Task: estimate the r2SCAN+rVV10 result for Bi₄Se₅ (P-3m1).
Answer: atomic volume 28.7 Å³ per atom